[r2SCAN] H_i near the interfaces of the ZrO2/SiO2/Si(001) stack, 0.7 Å into the amorphous SiO2 from interface 2, the first interface of SiO2 with ZrO2, bonded to 1 O at charge +1, bonded to 1 Si at charge -1, Fermi level at the VBM of Si, against H2 molecules (remark: one site in one model; includes a wider rearrangement of the stack; its depth differs with its charge; not checked against measurements): formation energy (q = -1) = 0.01 eV
[optB88-vdW on rev-vdW-DF2 geometries] bare (10-10) surface of GaN, ordered monolayer of the sulfonic acid C10H5F17O3S (R-SO3H → RSO3* + H*, R = 1H,1H,2H,2H-perfluorodecyl, H* on a surface anion), 3.04 molecules/nm², 1 per cell (remark: not checked against measurements): ΔE_rxn per molecule (vs uncoated surface + gas, negative if favourable) = -5.12 eV
[r2SCAN] amorphous phase of In-Ga-Zn-O with 2:3:1 cation stoichiometry, O atom (bonded to 3 In; to 4 In without the defect; 1.86 Å from the defect) at an O vacancy (charge +2; the missing O was bonded to 4 In; nearest metals In at 2.0 Å, In at 2.3 Å, In at 2.3 Å, In at 2.4 Å and Ga at 3.8 Å) (remark: such values missed their lab check; a learned potential made the glass; includes a lasting rearrangement of the glass): NQCC C_Q for ¹⁷O = 6.31 MHz, EFG tensor asymmetry = 0.24
[ωB97M-V//r²SCAN+rVV10] alpha-AlF3 (01-12) slab with one surplus AlF3 formula unit on the surface, ligand transfer F* + BBr3 → Br* + BFBr2, which hands Br to the added Al atom (originally bonded to 5 F), 1.92 nm^2 surface supercell (remark: r2SCAN+rVV10 missed its lab check on barriers; a more strongly bound state lies off this path; the barrier may be largely the molecule's release from another site): overall activation barrier including product desorption (maximum energy increase from any state to a subsequent one) = 0.82 eV
[LAK on r²SCAN geometries] amorphous phase of In-Ga-Zn-O with 2:1:1 cation stoichiometry, O atom (bonded to 3 In and 1 Ga; 3.68 Å from the defect) at an O vacancy holding one H (charge -1; as H on metal; the missing O was bonded to 3 In and 1 Zn; nearest metals Zn at 1.7 Å, In at 1.9 Å, In at 2.0 Å, In at 2.4 Å and Ga at 3.7 Å) (remark: such values missed their lab check; a learned potential made the glass; it may ionize in a larger cell; metals trap two of the electrons, and in HSE06 such forms are almost never as stable as charge +1): NQCC C_Q for ¹⁷O = -1.69 MHz
[HISS] monoclinic gallia, Bi-for-Ga substitution (BiGa), at the Ga site with 6 O neighbors (average distance 2.00 Å), spin moment 0 μB in the +2 charge state and 1 μB in the +1 charge state (remark: such values missed their lab check): E_rel (q = +2, from the q = +1 geometry) = 1.36 eV, HR factor, q = +2, starting at the q = +1 geometry = 26, energy of the effective phonon mode at charge +2, 1D configuration coordinate for the +2/+1 transition = 47 meV, E_rel (q = +1, from the q = +2 geometry) = 1.42 eV, HR factor, q = +1, starting at the q = +2 geometry = 29, energy of the effective phonon mode at charge +1, 1D configuration coordinate for the +2/+1 transition = 44 meV
[PBEsol on HSE06 geometries] beta-carborundum, B-for-Si substitution complexed with antisite C on the Si sublattice (BSi–CSi), 3C polytype, charge 0, spin 1/2, about Cs symmetry, nucleus: C with 1 C at 1.68 Å and 3 Si at 1.92 to 1.93 Å, 2.55 Å from the atom with the most spin: ¹³C isotropic hyperfine parameter a_iso = 39.6 MHz, b(¹³C) (where A∥ = a + 2b) = 5.61 MHz, spin density integrated over the atom's Voronoi cell = 0.054 electrons
[PBEsol] Hf0.75Zr0.25O2:Sc (Pca2₁, 6.25% cation-site substitution, 1.56% of O sites vacant for charge balance), zero stress, one Hf23Zr7Sc2O63 SQS supercell, best unconstrained minimum-energy path found for switching 32 f.u. (remark: not checked against measurements): energy barrier to polarisation reversal, ΔE_b = 49.4 meV per formula unit
[r²SCAN+rVV10] hydroxylated bixbyite Y2O3(111) substrate with 3.1 × 10¹⁴ bridging OH groups/cm², surface Y atom (bonded to 5 O, and to O of the adsorbate; 1.3 Å below the adsorbate-free surface's top heavy atom) beside the adsorbed product of the step OH* + CF3COOH → O2CCF3* + H2O, areal coverage of 0.52 per square nanometer (remark: the product may have lower forms): shortest Y-O bond distance = 2.17 Å, max. Y-O bond distance = 2.38 Å, d(Y–O_ads) = 2.40 Å
[r2SCAN] mixed OH/H2O-terminated AlN(0001), 3:1 OH:H2O over the top Al atoms, recoil ejection of N from the surface, momentum imparted along the outward normal to N lying 2.87 Å below the uppermost atom and held to the surface by 4 N-Al bonds, 1.00 nm² surface cell at 0 K: mean d_N-Al to the surface prior to the kick = 1.90 Å, Bader charge on the kicked N atom before the kick = -2.39 e, mean partial charge from Bader analysis on the aluminum attached to it before momentum transfer = 2.41 e
[r2SCAN] FeSi-type ruthenium monosilicide, interstitial Pt (Pt_i) (remark: this charge state isn't settled): QTAIM charge of the Pt atom with the defect in the 0 charge state = -2.24 e
[r²SCAN+rVV10] hydroxylated α-cristobalite SiO2(101) (single silanols, 4.9 OH/nm²), band of the O-H stretch of weakly hydrogen-bonded OH bonded to Si (one mode per cell) at the reacting site before the step O-HfCl3* + tBuOH → O-HfCl2(OtBu)* + HCl (earlier: HfCl4 binds at O-H and loses Cl as HCl), supercell cross-section 1.6 nm² (remark: such values missed their lab check in r2SCAN+rVV10; rough for a hydrogen-bonded group): anharmonic wavenumber estimated from a Morse potential = 3591 cm^-1
[LAK on r²SCAN geometries] amorphous oxide of In and Zn in the atomic ratio 2:1, O atom (bonded to 2 In and 2 Zn; 3.74 Å from the defect) at interstitial H (charge +1; as a hydroxyl; nearest metals In at 2.5 Å, In at 2.6 Å, Zn at 2.7 Å, In at 2.8 Å and Zn at 2.9 Å) (remark: such values missed their lab check; a learned potential made the glass): NQCC C_Q for ¹⁷O = 1.87 MHz
[LAK on r²SCAN geometries] amorphous phase of In-Ga-Zn-O with 10:1:1 cation stoichiometry, O atom (bonded to 3 In; 3.08 Å from the defect) at an O vacancy holding one H (charge -1; as H on metal; the missing O was bonded to 4 In; nearest metals In at 1.7 Å, In at 1.9 Å, In at 2.6 Å, In at 2.6 Å and In at 4.0 Å) (remark: such values missed their lab check; a learned potential made the glass; it may ionize in a larger cell; metals trap two of the electrons, and in HSE06 such forms are almost never as stable as charge +1): NQCC C_Q for ¹⁷O = 2.96 MHz
[LC-ωPBE-D3(BJ)/SMD//B3LYP-D4] H3PO4-mediated Si–N bond scission by water at the SiF2-NH unit of the SiF2NH(SiH2NH)3 ring (silicon nitride cluster model, aqueous phase), 1 M etchant, 3 more waters treated explicitly, associative channel (remark: this method missed its lab check; in ωB97M-V/SMD it lies below a neighboring minimum, so is no barrier from that side): relative Gibbs free energy of TS5 (2 H transfers, 25 °C, separated reactants = 0) = -29.7 kJ mol⁻¹, Gibbs energy of the sixth transition state relative to the separated reactants (3 H transfers, 25 °C) = -1.3 kJ/mol
[r²SCAN ΔSCF on r²SCAN+rVV10 geometries] monoclinic HfO2(001) after fluorination, with 7.6 F atoms/nm² in bridge sites, Cl atom (bonded to Si, and to Hf of the surface) of intact adsorbed SiMe3Cl, areal coverage of 0.95 per square nanometer (remark: its lab check passed, but had no case like this; one of several forms of this termination; the surface is metastable, as it has a lower form; at best metastable, as a reacted form is lower): Cl 2p3/2 core-level binding energy (CLBE, from the surface's pre-adsorption vacuum level, aligned to one measured peak) = 205.64 eV